Simulation summary

- Mg4Be6O(PO4)6 (No. 195): DFT-r2SCAN bulk modulus K 81 GPa
- Ca3Ag2Sn2P4 (P-3m1): DFT-HSE06 computed E_g 0.00 eV